crystal	symmetry	method	result
In2GaBi2	Ibam, #72	r2SCAN+rVV10	average QTAIM charge of In 0.15 e; average QTAIM charge of Ga -0.10 e; average QTAIM charge of Bi -0.11 e
Sr2RhZrO6	Fm-3m, #225	r2SCAN meta-GGA	average QTAIM charge of Sr 1.64 e; average QTAIM charge of Rh 1.68 e; average QTAIM charge of Zr 2.59 e; average QTAIM charge of O -1.26 e
TaSb3O8	P1, #1	r2SCAN meta-GGA	average QTAIM charge of Ta 3.06 e; average QTAIM charge of Sb 2.41 e; average QTAIM charge of O -1.29 e
La2YPd4Ge3	P-4m2, #115	r2SCAN meta-GGA	average QTAIM charge of La 1.56 e; average QTAIM charge of Y 1.59 e; average QTAIM charge of Pd -0.87 e; average QTAIM charge of Ge -0.40 e